According to DFT (LDA), GaAl2As2P in P3m1 has a shear modulus (VRH average) of 45.99 GPa, a modulus of elasticity (Hill average) of 115.5 GPa, a single-crystal elastic constant C11 of 149.0 GPa, a single-crystal elastic constant C12 of 48.74 GPa and a single-crystal elastic constant C13 of 39.11 GPa.